Computed values

Task: estimate the r2SCAN+D3(BJ) result for the (010) facet of Pd5Se in #12 (10.8 Å thin film).
Answer: work function 5.02 eV

Task: estimate the PBEsol result for the (101) facet of MoCo3Al2 in #123 (13.1 Å thin film).
Answer: work function 4.22 eV

Task: estimate the PBEsol result for BaSr2LaRuZnO8 in #38.
Answer: largest spin moment on one atom 1.406 μB and hole mass (harmonic mean over directions) 2.936 m_e

Task: estimate the PBEsol result for the (10-10) facet of PdZn5 in #189 (12.2 Å thin film).
Answer: surface energy 1.07 J/m2